Calculated properties

Q: What does PET-OMAD-S (machine-learned potential) give for Ge2CN4 [Aea2]?
A: The cell volume per atom is 14.8 Å3/atom.